DFT results

HgZnGeTe4 [I-4], temperature: 600, bands: hse06, carriers: electrons, doping: 19 by AMSET without the carriers' screening of phonons (r²SCAN's bands fitted to HSE06's, with spin-orbit coupling) → μe (AMSET, 600 K) 76 cm²/(V s), AMSET electron mobility along the second-best axis at 600 K 76 cm²/(V s), POP share of the total electron scattering rate at 600 K (pure crystal) 90 %, electron POP scattering rate at 600 K (undoped crystal) 64.8 per ps, AMSET-calculated mobility at 600 K for an electron concentration of 10¹⁹ cm⁻³ 61 cm²/(V s), σ (AMSET, ne = 10¹⁹ cm⁻³, T = 600 K) 97 S/cm
Se1 Si2 Te5 Tl4 [C2, #5] by AMSET without the carriers' screening of phonons (r²SCAN's bands fitted to HSE06's, with spin-orbit coupling) → μe (AMSET, 600 K) 20 cm²/(V s), AMSET-calculated power factor (PF) at 600 K, maximised over electron concentration 8.2 μW/(cm K²), Seebeck coefficient calculated with AMSET at 600 K and an electron concentration of 10¹⁹ cm⁻³ -357 uV/K, zT_max (n-type, 600 K, assumed κ_lat) 0.39, AMSET electron mobility along the second-best axis at 600 K 21 cm²/(V s), electron POP scattering rate at 600 K (undoped crystal) 184.8 per ps
Pb1 Pt1 Se3 [Pnma, #62], temperature: 600, bands: hse06, carriers: electrons, doping: 19 by AMSET without the carriers' screening of phonons (r²SCAN's bands fitted to HSE06's, with spin-orbit coupling) → μe (AMSET, 600 K) 41 cm²/(V s), AMSET electron mobility along the second-best axis at 600 K 31 cm²/(V s), POP share of the total electron scattering rate at 600 K (pure crystal) 96 %, electron POP scattering rate at 600 K (undoped crystal) 90.5 per ps, AMSET-calculated mobility at 600 K for an electron concentration of 10¹⁹ cm⁻³ 39 cm²/(V s), σ (AMSET, ne = 10¹⁹ cm⁻³, T = 600 K) 64 S/cm
As1 In1 Se1 [Pnma, #62] by AMSET without the carriers' screening of phonons (r²SCAN's bands fitted to HSE06's, with spin-orbit coupling) → μe (AMSET, 600 K) 148 cm²/(V s), Seebeck coefficient calculated with AMSET at 600 K and an electron concentration of 10¹⁹ cm⁻³ -261 uV/K, AMSET electron mobility along the second-best axis at 600 K 162 cm²/(V s), electron POP scattering rate at 600 K (undoped crystal) 53.9 per ps, POP share of the total electron scattering rate at 600 K (pure crystal) 92 %, ratio of the maximum n-type power factor along the best axis to the worst-axis power factor at the same carrier concentration (AMSET, 600 K) 4.7
Zn2GeTe4 [I-4], temperature: 600, bands: hse06, carriers: electrons, doping: 19 by AMSET without the carriers' screening of phonons (r²SCAN's bands fitted to HSE06's, with spin-orbit coupling) → μe (AMSET, 600 K) 84 cm²/(V s), AMSET electron mobility along the second-best axis at 600 K 71 cm²/(V s), POP share of the total electron scattering rate at 600 K (pure crystal) 96 %, electron POP scattering rate at 600 K (undoped crystal) 48.7 per ps, AMSET-calculated mobility at 600 K for an electron concentration of 10¹⁹ cm⁻³ 66 cm²/(V s), σ (AMSET, ne = 10¹⁹ cm⁻³, T = 600 K) 105 S/cm
RbSnSb [P63mc], temperature: 600, bands: hse06, carriers: electrons, doping: 19 by AMSET without the carriers' screening of phonons (r²SCAN's bands fitted to HSE06's, with spin-orbit coupling) → μe (AMSET, 600 K) 328 cm²/(V s), AMSET electron mobility along the second-best axis at 600 K 378 cm²/(V s), POP share of the total electron scattering rate at 600 K (pure crystal) 91 %, electron POP scattering rate at 600 K (undoped crystal) 37.2 per ps, AMSET-calculated mobility at 600 K for an electron concentration of 10¹⁹ cm⁻³ 187 cm²/(V s), σ (AMSET, ne = 10¹⁹ cm⁻³, T = 600 K) 300 S/cm
Ba1 Se2 [I4/mcm, #140], temperature: 600, bands: hse06, carriers: electrons, doping: 19 by AMSET without the carriers' screening of phonons (r²SCAN's bands fitted to HSE06's, with spin-orbit coupling) → μe (AMSET, 600 K) 12 cm²/(V s), AMSET electron mobility along the second-best axis at 600 K 16 cm²/(V s), POP share of the total electron scattering rate at 600 K (pure crystal) 92 %, electron POP scattering rate at 600 K (undoped crystal) 273.3 per ps, AMSET-calculated mobility at 600 K for an electron concentration of 10¹⁹ cm⁻³ 11 cm²/(V s), σ (AMSET, ne = 10¹⁹ cm⁻³, T = 600 K) 18 S/cm
Cu1 Sb1 Te2 [Pnma, #62], temperature: 600, bands: hse06, carriers: electrons, doping: 19 by AMSET without the carriers' screening of phonons (r²SCAN's bands fitted to HSE06's, with spin-orbit coupling) → μe (AMSET, 600 K) 55 cm²/(V s), AMSET electron mobility along the second-best axis at 600 K 44 cm²/(V s), POP share of the total electron scattering rate at 600 K (pure crystal) 91 %, electron POP scattering rate at 600 K (undoped crystal) 71.6 per ps, AMSET-calculated mobility at 600 K for an electron concentration of 10¹⁹ cm⁻³ 51 cm²/(V s), σ (AMSET, ne = 10¹⁹ cm⁻³, T = 600 K) 82 S/cm
Si2 Te3 [C2/c, #15] by AMSET without the carriers' screening of phonons (r²SCAN's bands fitted to HSE06's, with spin-orbit coupling) → μe (AMSET, 600 K) 21 cm²/(V s), AMSET-calculated power factor (PF) at 600 K, maximised over electron concentration 22.0 μW/(cm K²), Seebeck coefficient calculated with AMSET at 600 K and an electron concentration of 10¹⁹ cm⁻³ -510 uV/K, zT_max (n-type, 600 K, assumed κ_lat) 0.99, AMSET electron mobility along the second-best axis at 600 K 10 cm²/(V s), electron POP scattering rate at 600 K (undoped crystal) 64.8 per ps
Hg1 Li2 Sn1 Te4 [I-42m, #121], temperature: 600, bands: hse06, carriers: electrons, doping: 19 by AMSET without the carriers' screening of phonons (r²SCAN's bands fitted to HSE06's, with spin-orbit coupling) → μe (AMSET, 600 K) 71 cm²/(V s), AMSET electron mobility along the second-best axis at 600 K 72 cm²/(V s), POP share of the total electron scattering rate at 600 K (pure crystal) 94 %, electron POP scattering rate at 600 K (undoped crystal) 109.5 per ps, AMSET-calculated mobility at 600 K for an electron concentration of 10¹⁹ cm⁻³ 63 cm²/(V s), σ (AMSET, ne = 10¹⁹ cm⁻³, T = 600 K) 101 S/cm
Hg1 Sn1 Te4 Zn1 [P-421m, #113], temperature: 600, bands: hse06, carriers: electrons, doping: 19 by AMSET without the carriers' screening of phonons (r²SCAN's bands fitted to HSE06's, with spin-orbit coupling) → μe (AMSET, 600 K) 35 cm²/(V s), AMSET electron mobility along the second-best axis at 600 K 45 cm²/(V s), POP share of the total electron scattering rate at 600 K (pure crystal) 96 %, electron POP scattering rate at 600 K (undoped crystal) 109.4 per ps, AMSET-calculated mobility at 600 K for an electron concentration of 10¹⁹ cm⁻³ 31 cm²/(V s), σ (AMSET, ne = 10¹⁹ cm⁻³, T = 600 K) 49 S/cm
Au1 Na2 P1 [C2/c, #15] by AMSET without the carriers' screening of phonons (r²SCAN's bands fitted to HSE06's, with spin-orbit coupling) → μe (AMSET, 600 K) 23 cm²/(V s), AMSET-calculated power factor (PF) at 600 K, maximised over electron concentration 4.8 μW/(cm K²), Seebeck coefficient calculated with AMSET at 600 K and an electron concentration of 10¹⁹ cm⁻³ -287 uV/K, zT_max (n-type, 600 K, assumed κ_lat) 0.22, AMSET electron mobility along the second-best axis at 600 K 29 cm²/(V s), electron POP scattering rate at 600 K (undoped crystal) 179.2 per ps
KSnSb [P63mc], temperature: 600, carriers: electrons, doping: 19 by AMSET, without screening, in r²SCAN with spin-orbit coupling → μe (AMSET, 600 K) 94 cm²/(V s), Seebeck coefficient calculated with AMSET at 600 K and an electron concentration of 10¹⁹ cm⁻³ -381 uV/K, AMSET-calculated power factor (PF) at 600 K, maximised over electron concentration 41.4 μW/(cm K²)
Hg1 Mg2 Sb4 Zn1 [Pc, #7], temperature: 600, bands: hse06, carriers: electrons, doping: 19 by AMSET without the carriers' screening of phonons (r²SCAN's bands fitted to HSE06's, with spin-orbit coupling) → μe (AMSET, 600 K) 124 cm²/(V s), AMSET electron mobility along the second-best axis at 600 K 130 cm²/(V s), POP share of the total electron scattering rate at 600 K (pure crystal) 93 %, electron POP scattering rate at 600 K (undoped crystal) 47.0 per ps, AMSET-calculated mobility at 600 K for an electron concentration of 10¹⁹ cm⁻³ 109 cm²/(V s), σ (AMSET, ne = 10¹⁹ cm⁻³, T = 600 K) 174 S/cm
Be1 Sb2 Sn1 [I-42d, #122] by AMSET without the carriers' screening of phonons (r²SCAN's bands fitted to HSE06's, with spin-orbit coupling) → μe (AMSET, 600 K) 363 cm²/(V s), AMSET-calculated power factor (PF) at 600 K, maximised over electron concentration 47.4 μW/(cm K²), Seebeck coefficient calculated with AMSET at 600 K and an electron concentration of 10¹⁹ cm⁻³ -310 uV/K, zT_max (n-type, 600 K, assumed κ_lat) 1.44, AMSET electron mobility along the second-best axis at 600 K 491 cm²/(V s), electron POP scattering rate at 600 K (undoped crystal) 14.6 per ps
Cu3 Ga3 Ge4 Hg2 Te16 [P-4, #81] by AMSET without the carriers' screening of phonons (r²SCAN's bands fitted to HSE06's, with spin-orbit coupling) → μe (AMSET, 600 K) 26 cm²/(V s), AMSET-calculated power factor (PF) at 600 K, maximised over electron concentration 12.4 μW/(cm K²), Seebeck coefficient calculated with AMSET at 600 K and an electron concentration of 10¹⁹ cm⁻³ -389 uV/K, zT_max (n-type, 600 K, assumed κ_lat) 0.56, AMSET electron mobility along the second-best axis at 600 K 35 cm²/(V s), electron POP scattering rate at 600 K (undoped crystal) 79.6 per ps